DFT results

* zinc tin nitride in No. 115: r2SCAN+D3(BJ) (remark: doubtful: it includes the strain energy of another functional's geometry) formation energy from the elements -0.12 eV/atom
* Al$_{7}$As$_{4}$Sb$_{3}$ in No. 160: MACE-MPA-0+D3(BJ) (machine-learned potential) formation energy from the elements -0.25 eV/atom
* YInFe$_{2}$O$_{6}$ (yttrium indium iron oxide) in No. 155: PBEsol formation energy from the elements -1.90 eV/atom
* Al2PAs in Cm: PBE formation energy from the elements -0.56 eV/atom
* ordered Si$_{0.5}$Ge$_{0.5}$ in No. 166: SevenNet-0 (machine-learned potential) formation energy from the elements -0.01 eV/atom
* Pb2ZrSnO6 in P4/mmm: PBE formation energy from the elements -1.88 eV/atom
* NbReS2Te2 in Pm: PBE+D3(BJ) formation energy from the elements -0.50 eV/atom
* TaW2MoTe8 in Pmm2: LDA (remark: doubtful: it includes the strain energy of another functional's geometry) formation energy from the elements -0.20 eV/atom
* AgInSTe in No. 5, atomic ordering with C2 symmetry: PBE formation energy from the elements -0.33 eV/atom
* TlI-type silver chloride in No. 63: PBEsol (remark: doubtful: it includes the strain energy of another functional's geometry) formation energy from the elements -0.39 eV/atom; vs measured: AgCl (Fm-3m): formation enthalpy -30.36 kcal/mol (298.15 K)
* Hf3Nb3CN5 in P4mm: PET-OMat-S (machine-learned potential) formation energy from the elements -1.28 eV/atom
* ordered SnPbS$_{0.5}$Se$_{1.5}$ in No. 6: rev-vdW-DF2 formation energy from the elements -0.52 eV/atom
* tungsten trisulfide in No. 113: optB88-vdW (remark: doubtful: it includes the strain energy of another functional's geometry) formation energy from the elements -0.34 eV/atom
* LaYScAlO6 in I-4: PBE (remark: doubtful: it includes the strain energy of another functional's geometry) formation energy from the elements -3.32 eV/atom
* Bi$_{4}$AsO$_{4}$I in No. 12: r2SCAN formation energy from the elements -0.91 eV/atom
* CdZnSiO$_{4}$ in No. 74: MACE-MPA-0 (machine-learned potential) formation energy from the elements -1.92 eV/atom
* PbLa$_{2}$Cu$_{2}$O$_{6}$ (lead lanthanum copper oxide) in No. 139: PBE formation energy from the elements -1.95 eV/atom
* ZrMoN$_{2}$ (zirconium molybdenum nitride) in No. 164: r2SCAN formation energy from the elements -0.98 eV/atom
* Hf$_{3}$Zr$_{2}$B$_{4}$N in No. 160: vdW-DF (remark: doubtful: it includes the strain energy of another functional's geometry) formation energy from the elements -0.78 eV/atom
* MnFe3 in P-6m2: PBE formation energy from the elements 0.11 eV/atom
* BaGeSi in No. 160: PET-OMAD-S (machine-learned potential) formation energy from the elements -0.35 eV/atom
* Mn$_{2}$NCl in No. 166: PBEsol (remark: not the ground state; doubtful: it includes the strain energy of another functional's geometry) formation energy from the elements -0.19 eV/atom
* NaGaTe2 in P4/mmm, tetragonal: MACE-MPA-0 (machine-learned potential) formation energy from the elements -0.32 eV/atom
* ordered Ta$_{0.5}$Nb$_{0.5}$N in No. 8: PBE formation energy from the elements -0.95 eV/atom
* BAlPSb in No. 25: PBE+D3(BJ) (remark: doubtful: it includes the strain energy of another functional's geometry) formation energy from the elements 0.11 eV/atom
* CoPtNi$_{2}$Si$_{4}$ (cobalt platinum nickel silicide) in No. 11: revTPSS (remark: doubtful: it includes the strain energy of another functional's geometry) formation energy from the elements -0.61 eV/atom
* MgSiP2 in Pna21: AM05 (remark: doubtful: it includes the strain energy of another functional's geometry) formation energy from the elements -0.37 eV/atom
* ordered InP$_{0.5}$Sb$_{0.5}$ in No. 160: PBEsol formation energy from the elements -0.10 eV/atom
* Re$_{2}$N (rhenium nitride) in No. 194: PET-MAD-S 1.6 (machine-learned potential) formation energy from the elements -0.06 eV/atom; vs measured: Re2N (phase not stated): formation enthalpy 1 kcal/mol, or 0.0145 eV/atom (298 K)
* InYO$_{3}$ (indium yttrium oxide) in No. 156: PBE formation energy from the elements -2.42 eV/atom
* Sc$_{2}$InN$_{3}$ (scandium indium nitride) in No. 71: AM05 (remark: doubtful: it includes the strain energy of another functional's geometry) formation energy from the elements -1.18 eV/atom
* Zn$_{7}$S$_{5}$Se$_{2}$ in No. 119: PBEsol formation energy from the elements -0.76 eV/atom